DFT results

Task: estimate the DFT-r2SCAN result for ordered Zn0.5Cd0.5O (space group No. 123) (under uniaxial strain of +3.6% in the [001] direction) (remark: without LO-TO splitting).
Answer: highest-frequency Γ mode without LO–TO splitting 442 cm^-1